## Rh3Co4Ru5 (C2)
LAK results
remark: doubtful: it includes the strain energy of another functional's geometry
RhCo₃–RhRu₃ mixing energy (P6̄m2 endmembers as reference): 128.2 meV per atom